Simulation summary

1. CaLaZn (space group I4mm): SevenNet-l3i5 (machine-learned potential) volume 30.9 A^3/atom